Simulation summary

Crystal; System; Theory; Remark; Change in Si 2p binding energy on introducing the defect (initial-state model, 3-atom average at 1.8 Å from the defect centre) [eV]; Change in C 1s binding energy on introducing the defect (initial-state model, 3-atom average at 2.9 Å from the defect centre) [eV]; Change in C 1s binding energy on introducing the defect (initial-state model, 3-atom average at 3.0 Å from the defect centre) [eV]; Change in C 1s binding energy on introducing the defect (initial-state model, 3-atom average at 3.1 Å from the defect centre) [eV]; Change in O 1s binding energy on introducing the defect (initial-state model, 2-atom average at 3.3 Å from the defect centre) [eV]; Change in Si 2p binding energy on introducing the defect (initial-state model, 2-atom average at 3.4 Å from the defect centre) [eV]
SiO2 on 4H-SiC(0001) and (000-1); "C dangling bond (backed by three Si) with N in place of the C (charge 0; 0.9 Å into the 4H-SiC from the interface at the C face (000-1) of 4H-SiC; nearest its centre are N at 0.0 Å, Si at 1.8 Å and Si at 1.8 Å) in a stack"; PBEsol on HSE06 geometries; "atoms' shifts narrowly missed their lab check; one small model of the interface"; 0.36; -0.04; 0.10; 0.11; -0.04; 0.00